Calculated properties

DFT (LDA) run on NbTeSeI2 (C2/m), sheet, 2 layers finished: electron affinity = 4.03 eV
DFT (LDA) run on orthorhombic As4Ga5P (Imm2, No. 44), (100) surface, 4.0 Å film finished: electron affinity = 3.90 eV
DFT (LDA) run on monoclinic CaCd2Cs2S4 (C2/m, No. 12), (010) surface, 8.4 Å film finished: electron affinity = 3.09 eV
hybrid DFT (HSE06) run on Pb2SnS2Te (P-3m1), (10-10) surface, 11.1 Å film (remark: doubtful: the cell's symmetry or starting geometry may have kept it from a lower structure) finished: electron affinity = 3.80 eV